At the HSE level, interstitial H in AcCl3 [P63/m] shows a transition level above valence band (+1/-1) of 3.95 eV and a transition level below conduction band (+1/-1) of 2.43 eV.
According to r²SCAN, the (001) surface of KDy(CO3)2 [C2/c] (ending in O over O and O, from the bulk band edges) (remark: 4f levels left out) has an electron affinity of 1.99 eV.
At the r2SCAN+rVV10 with HSE06 band edges level, an Ag-on-Hg antisite (Ag_{Hg}) in silver tetraiodomercurate (Ag₂HgI₄) [#111] (in equilibrium with the host's decomposition products) (remark: further charges may be stable) shows a formation energy with Fermi level at valence band top (charge -1) of 1.39 eV, a formation energy with Fermi level at valence band top (charge -2) of 4.11 eV and a formation energy with Fermi level at valence band top (charge -3) of 5.91 eV.
At the r2SCAN+rVV10 with HSE06 band edges level, a Mg-for-Cu substitution (Mg_{Cu}) in Cu₂HgGeTe₂Se₂ [#5] (at the defect's most favorable μ limit) (remark: further charges may be stable) shows a formation energy with Fermi level at valence band top (charge +1) of 0.44 eV and a formation energy with Fermi level at valence band top (charge 0) of 0.86 eV.
According to r2SCAN with HSE06 band edges, a P-for-Si substitution (P_{Si}) in zircon-type hafnium silicate (remark: further charges may be stable) has a transition level above valence band (+1/-1) of 5.62 eV and a transition level below conduction band (+1/-1) of 1.62 eV.
According to HSE, Pb₆LaO₇Cl [#12] has a computed layer band gap of 3.22 eV.
According to r2SCAN+rVV10, ZnAlSbTe [#160] has a nearest neighbours (Zn–Sb) of 2.60 Å, a nearest neighbours (Al–Sb) of 2.64 Å and a nearest neighbours (Al–Te) of 2.66 Å.
According to r2SCAN+rVV10, a (1 1 0) slab of Cu₂MgSnTe₄ (copper magnesium tin telluride) [#82] (outermost layer Te, subsurface CuSn, from the bulk band edges) has an electron affinity of 4.89 eV.